C7H8N4Se (P21) | rVV10 | lowest q = 0 optical phonon frequency ν_opt (minus sign if imaginary): 36.48 cm^-1
CdHgSTe (#156), biaxially strained by +1.5% in the (11-20) plane, cell otherwise fixed | DFT-LDA | lowest q = 0 optical phonon frequency ν_opt (minus sign if imaginary): 27.57 cm^-1
MgPbSSe (R3m), -1.2% uniaxial strain along [0001] | GGA-PBEsol | lowest q = 0 optical phonon frequency ν_opt (minus sign if imaginary): 75.53 cm^-1
Rb2KNbO4 (I-42m) | SevenNet-0+D3(BJ) (machine-learned potential) | lowest q = 0 optical phonon frequency ν_opt (minus sign if imaginary): 50.34 cm^-1
Sr2UCdO6 (#225) | PET-OMat-S (machine-learned potential) | lowest q = 0 optical phonon frequency ν_opt (minus sign if imaginary): -196.8 cm^-1
Ti4Si2SnPb (#10) | HSE | lowest q = 0 optical phonon frequency ν_opt (minus sign if imaginary): 50.28 cm^-1
HfZr2C2 (#71) | HSE | lowest q = 0 optical phonon frequency ν_opt (minus sign if imaginary): 141.3 cm^-1
Ca3NbAu4 (P4/mmm) | r²SCAN | lowest q = 0 optical phonon frequency ν_opt (minus sign if imaginary): 34.70 cm^-1
Be2Hg2ZnTe5 (#119) | MACE-MPA-0 (machine-learned potential) | lowest q = 0 optical phonon frequency ν_opt (minus sign if imaginary): 17.38 cm^-1
Y8GaSb3Te4 (#166) | MACE-MPA-0 (machine-learned potential) | lowest q = 0 optical phonon frequency ν_opt (minus sign if imaginary): 52.03 cm^-1
HfMnAuRh (F-43m) | PET-OMat-S (machine-learned potential) | lowest q = 0 optical phonon frequency ν_opt (minus sign if imaginary): 62.88 cm^-1
Sr2In6Ge (#164) | GGA-PBEsol | lowest q = 0 optical phonon frequency ν_opt (minus sign if imaginary): 34.93 cm^-1
Ta15Ru (#221) | PET-OMAD-S (machine-learned potential) | lowest q = 0 optical phonon frequency ν_opt (minus sign if imaginary): 78.61 cm^-1
W2Nb2CN (#156) | MACE-MPA-0 (machine-learned potential) | lowest q = 0 optical phonon frequency ν_opt (minus sign if imaginary): 51.87 cm^-1
Cs4Au2PSb (#38) | GGA-PBEsol | lowest q = 0 optical phonon frequency ν_opt (minus sign if imaginary): 27.68 cm^-1
Cd2Hg2ZnSe5 (#119) | PET-OMAD-S (machine-learned potential) | lowest q = 0 optical phonon frequency ν_opt (minus sign if imaginary): 16.38 cm^-1
TaWCo4 (#164) | GGA-PBEsol | lowest q = 0 optical phonon frequency ν_opt (minus sign if imaginary): 40.38 cm^-1
Au2Cu3 (C2/m) | EAM (force field) | lowest q = 0 optical phonon frequency ν_opt (minus sign if imaginary): 87.40 cm^-1
Pb2P2O5 (Immm) | SevenNet-l3i5 (machine-learned potential) | lowest q = 0 optical phonon frequency ν_opt (minus sign if imaginary): -442.5 cm^-1
Hg2CaGe (Fm-3m) | HSE | lowest q = 0 optical phonon frequency ν_opt (minus sign if imaginary): 53.91 cm^-1
Ga4AlInN6 (#65), -0.8% [001] uniaxial strain | HSE | lowest q = 0 optical phonon frequency ν_opt (minus sign if imaginary): 114.1 cm^-1
Pt2Ti3Al5 (#123) | MACE-MPA-0 (machine-learned potential) | lowest q = 0 optical phonon frequency ν_opt (minus sign if imaginary): 46.79 cm^-1
Rb4TlH5 (R-3m) | SevenNet-0 (machine-learned potential) | lowest q = 0 optical phonon frequency ν_opt (minus sign if imaginary): -182.8 cm^-1
FeCo2Pt5Ni2 (#10) | GGA-PBEsol | lowest q = 0 optical phonon frequency ν_opt (minus sign if imaginary): 54.03 cm^-1